DFT results

We ran r2SCAN-D4//PBE0-D3(BJ) on the gas-phase reaction SnCl3(NMe2) → SnHCl3 + MeN=CH2 (remark: not checked against measurements) and found that its reaction enthalpy at 298 K is 102.4 kJ/mol.
When interstitial H in amorphous In2O3 (180-atom sample no. 1) is calculated with HISS + transition-state theory with r2SCAN prefactors (remark: a learned potential made the glass; the activation energy is too high, to judge by measurements), the log10 of the defect's diffusivity in cm²/s (charge +1, at 100 °C) is -16.8, the log10 of the defect's diffusivity in cm²/s (charge +1, at 200 °C) is -13.8, the log10 of the defect's diffusivity in cm²/s (charge +1, at 300 °C) is -11.8 and the log10 of the defect's diffusivity in cm²/s (charge +1, at 400 °C) is -10.4.
We ran LAK on β-SrSi2 (space group I41/amd) (r2SCAN structure) and found that its ballistic conductance per area (across the (001) plane) is 0.212 ×10¹⁵ S/m², its ballistic conductance per area (across the (100) plane) is 0.312 ×10¹⁵ S/m², its ballistic conductance per area (across the (110) plane) is 0.349 ×10¹⁵ S/m², its ballistic conductance per area (across the (101) plane) is 0.306 ×10¹⁵ S/m² and its ballistic conductance per area (across the (111) plane) is 0.345 ×10¹⁵ S/m².
We ran HSE06 + Boltzmann transport with a constant mean free path on NbOsTe4 (space group Pmn21) (r2SCAN structure, axes a < b < c) (remark: not checked against measurements; without dispersion, so weakly bound layers or chains may lie too far apart) and found that its transverse orbital magnetoresistance Δρ/ρ (averaged over three axes, with field times mean free path at 100 T nm) is 2.2 %, its transverse orbital magnetoresistance Δρ/ρ (averaged over three axes, with field times mean free path at 1000 T nm) is 81 %, its longitudinal orbital magnetoresistance Δρ/ρ (averaged over three axes, with field times mean free path at 100 T nm) is 0.52 % and its longitudinal orbital magnetoresistance Δρ/ρ (averaged over three axes, with field times mean free path at 1000 T nm) is 10 %.